First-principles data

## GaSb (F-43m) with C on 1.56% of the Ga sites (2.7×10²⁰ cm⁻³), periodic array of neutral dopants, at the undoped r2SCAN+rVV10 lattice, no spin-orbit coupling
TASK on r²SCAN geometries results
remark: not checked against measurements
conduction band energy at the L point with respect to the CBM in the pristine host: 0.217 eV
energy separation of the Δ valley at 0.81 ΓX from the conduction band edge in the undoped material: 0.670 eV

## bulk GaAs (F-43m) in which 3.12% of the gallium sites are occupied by aluminum (impurity density 6.9×10²⁰ cm⁻³), non-SOC calculation, ordered array of neutral impurities, host at its undoped r2SCAN lattice constants
LAK on r²SCAN geometries results
remark: not checked against measurements
conduction band energy at the L point with respect to the CBM in the pristine host: 0.269 eV
doping-induced shift of the L valley relative to the conduction band edge: -0.009 eV

## bulk GaAs (F-43m) in which 1.56% of the gallium sites are occupied by lead (impurity density 3.4×10²⁰ cm⁻³), non-SOC calculation, ordered array of neutral impurities, host at its undoped r2SCAN lattice constants
LAK on r²SCAN geometries results
remark: not checked against measurements; its carriers are neither clearly free nor bound
conduction band energy at the L point with respect to the CBM in the pristine host: 0.271 eV